r²SCAN gives monoclinic Co2Cu5Ni5 [C2/m, #12] ((001) in-plane biaxial strain of +1.5%) a volume of 11.1 Å³ per atom.
r²SCAN predicts that tetragonal Al5RhZr [P4/mmm, #123] has a volume of 16.8 Å³ per atom.